Compound & Space group & Functional & Result \\
\hline
Pb2MgF6 & I4/mmm & G₀W₀@r2SCAN (with r2SCAN's spin-orbit coupling added) & calculated spin-orbit-corrected G0W0 minimum direct gap 7.14 eV; calculated G0W0+SOC direct–fundamental gap difference 0.00 eV \\
ordered Na2Se0.5S0.5 & P4/mmm & HSE06 & calculated direct gap Eg^dir 3.20 eV \\